Calculated properties

When Y3Ag2AuMg3 (Amm2) is calculated with DFT-r2SCAN (remark: doubtful: the cell and its end members may not have kept one structure), the E_mix (ref. YAgMg and YAuMg, both P-62m) is -1.091 meV per atom.